wurtzite GaN [P63mc], Fe on Ga's site next to interstitial Li, charge 0, Cs symmetry / PBEsol at r²SCAN's lattice / mean Li–N distance (defect Li to 2 N neighbours): 1.877 Å
4H-silicon carbide [#186], complex formed by carbon-site oxygen and carbon-site sulfur (O_{C}–S_{C}), 4H polytype, charge +1, spin 1/2, on the hexagonal site of C and the hexagonal site of C, about C1 symmetry, nucleus: Si with 1 O at 1.81 Å and 3 C at 1.84 to 1.87 Å, with the most spin / PBEsol on HSE06 geometries (remark: probably depends on the cell's size; sensitive to the k-mesh) / Voronoi atomic spin population ρ: 0.088 electrons
pristine rutile SnO2(110) after substitution of 2 Br for each of 1.6 O/nm², reaction O(surface) + Br2(g) → 2 Br(surface) + 1/2 O2(g), 1.29 nm² cell / rev-vdW-DF2//r²SCAN+rVV10 (remark: not checked against measurements; sensitive to the slab's thickness) / average ΔE of reaction over the coverage range from zero to the present coverage: -0.70 eV
freestanding (001)-oriented tetragonal HfO2 (P42/nmc) thin film with a thickness of 2 cation layers, indexed on a 3.6 × 3.6 × 5.2 Å cell, with 2 H2O taken up on each face per 25 Å² cell / r²SCAN+rVV10 (remark: not checked against measurements; it may have no barrier to the lower form; sensitive to the arrangement of H; only metastable) / ECN of cation layer 1 from the higher-vacuum-level face: 7.6 / ECN of cation layer 2 from the higher-vacuum-level face: 7.0
bare Si(100)-p(2×2) with buckled dimers, reaction SiH(NMe2)3 → SiH(NMe2)2* + NMe2* (dissociative adsorption), 1.18 nm² cell / r²SCAN+rVV10 (remark: not checked against measurements; other bonds change too) / reaction energy ΔE (separated reactants → product): -2.90 eV
wurtzite AlN(0001) capacitor with shorted NiAl(110) electrodes, 8 cation planes thick, CsCl-type NiAl strained to fit the film, abrupt single-domain model, polarized from bottom to top, with one N moved from the film's outermost layer into the electrode at the bottom interface, one per 42 Å², neutral cell / RPBE on r²SCAN+rVV10 geometries (remark: not checked against measurements; the electrode is strained by up to 6.0%; an electrode reconstructed) / N transfer energy from the film into the electrode: 3.01 eV
α-cristobalite SiO2(101) with 4.9 single silanols per nm², band of the rock of CH3 bonded to N (the 2nd highest in wavenumber of 4 such; one mode per cell) at the reacting site after the step Hf-O-H* + SiH(NMe2)3 → Hf-O-SiH(NMe2)2* + HNMe2 (earlier: HfCl4 binds at O-H and loses Cl as HCl, then H2O replaces the grafted group's Cl with OH, releasing HCl (three times)), 1.6 nm² cell / r²SCAN+rVV10 (remark: the product may have lower forms) / share of the assigned vibration in the band: 70 %
aqueous cleavage of the Si-H bond of SiH(NH2)2-H (a cluster model of hydrogen-rich nitride or polysilazane) by water, 3 further explicit waters, in pure water, associative path / r²SCAN-D4/SMD//B3LYP-D4 (remark: this method missed its lab check) / relative Gibbs energy of the pre-reactive complex (25 °C, separated reactants as zero): 9.6 kJ/mol / Gibbs free energy of the first transition state (Si-O bond formation and H transfer) relative to the separated reactants at 25 °C: 56.9 kJ/mol / ΔG for forming the first intermediate, an adduct, from the separate reactants at 25 °C: 34.2 kJ/mol / Gibbs free energy of the second intermediate (adduct) relative to the separated reactants at 25 °C: -17.8 kJ/mol / Gibbs free energy change at 25 °C from the separated reactants to the third transition state (2 H transfers): 2.7 kJ/mol / G(INT3, adduct) − G(separated reactants) at 25 °C: -42.0 kJ/mol
reaction cyclo[CH(Si)CHCHCHCH]* → (Cp)* + Si* on Si-terminated HfSi(210) (axes b < c < a) / harmonic transition-state theory on rev-vdW-DF2 (remark: this method missed its lab check on barriers; the barrier may be too low, as DFT didn't follow the whole path) / base-10 logarithm of the forward reaction rate constant in s⁻¹ at 200 °C: 10.6 / base-10 logarithm of the forward reaction rate constant in s⁻¹ at 300 °C: 11.0 / base-10 logarithm of the forward reaction rate constant in s⁻¹ at 400 °C: 11.4 / lg(k_rev/s⁻¹) at 300 °C, site-normalised, unit coverages: 3.5
Al8Mo3 [#12], complex formed by a carbon interstitial defect and an aluminum vacancy defect (C_{i}–Vac_{Al}), vacancy on the 4i Al site whose nearest neighbor is Al at 2.68 Å, cell with β = 101° / PBEsol + defect scattering theory (remark: not checked against measurements; only the initial slope, as a whole at.% may add far less; may not be converged with the cell's size; it's magnetic in only some functionals; may not be converged with the k-points) / Δρ0,avg/c in the dilute limit: 5090 μΩ cm per at.%
gaseous Re(O)Me, name: methyloxorhenium / binary-encounter-Bethe (BEB) theory on G0W0 levels//ωB97X-D3(BJ) (remark: not checked against measurements) / maximum of the total ionization cross section σ_ion(E) for electron collisions: 11.0 Å² / incident electron energy at maximum ionization cross section: 72 eV
hydroxylated anatase TiO2(001), with 4.7 terminal OH per nm², C atom (in C6H6N; bonded to H and 2 C; one of 5 alike) of the adsorbed product of the step OH* + aniline → NHPh* + H2O, coverage 0.78 per nm² / HSE06 ΔSCF on r²SCAN+rVV10 geometries (remark: not checked against measurements; the real surface's full reconstruction is left out; the product may have lower forms) / core-level C 1s binding-energy shift (relative to C bonded to H and 2 C in gaseous aniline, C-C 1.39 to 1.40 Å): -0.60 eV
zinc(II) oxide, complex formed by zinc-site copper and zinc-site sodium (Cu_{Zn}–Na_{Zn}), charge -1, spin 1/2, about Cs symmetry, nucleus: Zn with 4 O at 1.92 to 1.98 Å, 3.2 Å from the atom with the most spin, mean of 2 alike / DD-PBE0 on HSE06 geometries / ⁶⁷Zn quadrupolar coupling constant CQ: -9.27 MHz / Voronoi atomic spin population ρ: 0.002 electrons
oxygen vacancy close to the Si(001)–SiO2 interface in structural model 3, 5.7 Å into the amorphous SiO2 from interface 1, total charge 0, reaction: Si-Si + NH3 → Si-NH2 + H-Si / r²SCAN+rVV10 (remark: one path at one site in one model; an end point may not be fully relaxed; may include a change elsewhere in the stack; the path dips below its start; not checked against measurements) / reaction energy, ΔE: -1.07 eV
HZO [#7], complex formed by oxygen-site carbon and hafnium-site magnesium (C_{O}–Mg_{Hf}), polar orthorhombic phase, Hf and Zr in alternate (001) planes, charge +1, spin 1/2, on the O site with 2 Hf and 1 Zr at a mean 2.11 Å, about C1 symmetry, nucleus: O with 1 C at 1.41 Å, 2 Zr at 2.17 to 2.34 Å and 1 Mg at 2.31 Å, 1.41 Å from the atom with the most spin / PBEsol on HSE06 geometries (remark: this charge is never the stable one) / isotropic part of the ¹⁷O hyperfine tensor: -4.22 MHz / ¹⁷O anisotropic HFCC A_aniso (A∥ = A_iso + 2A_aniso): -13.3 MHz / eQV_zz/h at the ¹⁷O nucleus: -7.07 MHz / Voronoi atomic spin population ρ: 0.082 electrons
gaseous Rh(NH2)(chd), name: amido(1,3-cyclohexadiene)rhodium / binary-encounter-Bethe (BEB) theory on G0W0 levels//ωB97X-D3(BJ) (remark: not checked against measurements) / electron-impact ionisation rate coefficient for Maxwellian electrons at kT = 2 eV: 1.6e-15 m³/s / electron-impact ionisation rate coefficient for Maxwellian electrons at kT = 3 eV: 9.3e-15 m³/s / electron-impact ionisation rate coefficient for Maxwellian electrons at kT = 5 eV: 4.7e-14 m³/s / electron-impact ionisation rate coefficient for Maxwellian electrons at kT = 10 eV: 2.1e-13 m³/s
tungstic oxide [#14], arsenic interstitial defect (As_{i}) / r2SCAN meta-GGA / r_min(As–O), charge state q = +5: 1.83 Å
the reaction RuCp2* → Ru(Cp)* + (Cp)* on Ru(10-15) precovered with 8.9 O per nm², 1.69 nm² cell / RPBE//rev-vdW-DF2 (remark: the layer has a lower arrangement that the search missed; the layer rearranges into a higher form than its reference, and a lower one may exist; the search may have missed a lower arrangement of the layer) / transition-state energy referenced to the vapour-phase reactant: 1.57 eV / change in apparent activation energy relative to the clean surface, both measured from the gas phase: 2.03 eV
Ni at the coincidence interface of Mo(110) with TiN(001), most stable site, one solute atom per 0.84 nm², matched at 12:10 surface cells, rotated by 26.2°, TiN strained by -1.9% and -4.1% / r2SCAN meta-GGA (remark: an idealized interface, with no sites tried inside the TiN) / nearest Mo neighbor distance of the Ni solute: 2.42 Å / nearest Ti neighbor distance of the Ni solute: 2.55 Å / Bader charge on the Ni solute atom: -0.99 e / Hirshfeld-projected local moment on the Ni impurity atom: 0.00 Bohr magnetons / Voronoi atomic volume of segregated Ni: 13.0 Å^3
a-InGaZnO (In:Ga:Zn = 1:3:6), O atom (bonded to 1 In, 1 Ga and 1 Zn; 2.84 Å from the defect) at an O vacancy with one H 2.9 Å away (charge -1; as H on metal; the missing O was bonded to 1 Ga and 2 Zn; the metals nearest to the vacant site are Ga at 1.5 Å, Zn at 1.7 Å, Zn at 1.8 Å, Zn at 2.7 Å and Ga at 3.3 Å) / r2SCAN meta-GGA (remark: not checked against measurements; a learned potential made the glass; metals trap two of the electrons, and in HSE06 such forms are almost never as stable as charge +1; without the cell's charged background, about 0.2 eV higher per unit of positive charge; with the core hole its sign may differ) / O 1s BE shift (initial state only) vs. mean O BE of the defect-free film: -0.21 eV / initial-state contribution to the O 1s binding energy shift, referenced to the same atom with no defect present: 0.21 eV
NiAl [Pm-3m], K on Al's site, rich limits set by the pure elements or spontaneous vacancies, ignoring other compounds / PBEsol on r²SCAN geometries (remark: not checked against measurements) / solution energy of K under Ni-rich conditions, relative to bulk K: 4.65 eV / solution energy of K under Al-rich conditions, relative to bulk K: 5.77 eV
rupture of the Si–O bond of the HSQ model compound SiH(OSiH3)2–OSiH3 by the HF2⁻ anion in aqueous media, 3 further explicit waters, etchant at 1 mol/L, associative path / ωB97M-V/SMD//B3LYP-D4 (remark: this method missed its lab check) / relative Gibbs energy of the pre-reactive complex (25 °C, separated reactants as zero): 39.7 kJ/mol / ΔG for forming the first intermediate, an adduct, from the separate reactants at 25 °C: 38.1 kJ/mol / Gibbs free energy change from the isolated reactants to the second transition state (involving 2 H transfers) at 25 °C: 51.6 kJ/mol / Gibbs free energy of the second intermediate (adduct) relative to the separated reactants at 25 °C: 37.6 kJ/mol / G(INT3, adduct) − G(separated reactants) at 25 °C: 43.0 kJ/mol / Gibbs energy ΔG of the Si–O bond-breaking transition state TS3 at 25 °C referenced to infinitely separated reactants: 46.6 kJ/mol
wurtzite AlN [P63mc], vanadium (V, which isn't a vacancy) on Al's site, charge 0, spin 1, about C3v symmetry, nucleus: V with 4 N at 1.96 to 2.01 Å, part of the defect and with the most spin / HSE06 hybrid DFT (remark: transition-metal guests' couplings missed their lab check; the orbital term is left out, and may be large) / principal ⁵¹V hyperfine coupling constant of smallest magnitude: -69.7 MHz / principal ⁵¹V hyperfine coupling constant of intermediate magnitude: -106 MHz / largest-magnitude principal value of the ⁵¹V hyperfine tensor: -106 MHz / isotropic hyperfine coupling of vanadium-51 due to core polarisation: -230 MHz
aqueous cleavage of the Si-H bond of Si(CH3)3-H (a cluster model of hydrogen-rich SiC or SiCO) by F⁻, 3 further explicit waters, etchant at 1 mol/L, associative path / DLPNO-CCSD(T)/CBS//B3LYP-D4 plus ωB97M-V/SMD solvation (remark: this method missed its lab check) / activation free energy at 25 °C (largest rise from the reactants or any earlier minimum): 114.7 kJ/mol / log10(k_Eyring/s⁻¹) per bond at 25 °C with 1 mol/L etchant: -7.3